formula & symmetry & method & remark & E$_{a}$(N$_{2}$(g) dissociative adsorption, RPBE) [eV] & RPBE energy barrier for N$_{2}$ dissociation from the molecularly adsorbed state [eV] & RPBE transition-state energy for N$_{2}$ dissociation [eV] & RPBE dissociative adsorption energy of N$_{2}$ (adjacent fragments) [eV] \\
\hline
B2 Ru1 V2 (001) surface & Pmmn, no. 59 & RPBE & on (001), next to Ru & 0.75 & 1.54 & 0.75 & 0.10 \\